Calculations on a (50-52) twin in MoP (WC prototype) with RPBE (remark: not checked against measurements; a lower structure may exist; may depend on the cell's size) yield a grain boundary formation energy of 1.513 J/m2.

Calculations on a free-standing 2.97 nm thick (111) film of CoSi2 [Fm-3m] (29 atomic layers, both faces Si-terminated and cut 1.53 Å above the next Si layer) with PBEsol on rescaled r²SCAN geometries (remark: this method missed its lab check on elements' work functions) yield a Φ of 5.59 eV.

Calculations on a Ga atom (bonded to 4 O; 2.84 Å from the defect) at interstitial H (charge -1; as a hydroxyl; nearest metals Ga at 2.3 Å, Zn at 2.3 Å, In at 2.6 Å, Ga at 2.8 Å and Ga at 3.0 Å) in a-In–Ga–Zn–O with cation ratio In:Ga:Zn = 1:2:1 with HSE06 on r²SCAN geometries (remark: such values missed their lab check; a learned potential made the glass; it may ionize in a larger cell; metals trap two of the electrons, and in HSE06 such forms are almost never as stable as charge +1) yield a NQCC C_Q for Ga-71 of -18.9 MHz.

Calculations on the loss of one H atom from adsorbed CH3CH to the Co/Si-terminated CoSi(100) surface, leaving CH2CH* and H* with optB88-vdW//rev-vdW-DF2 (remark: not checked against measurements) yield a Δ_rE for separately adsorbed species of -0.12 eV.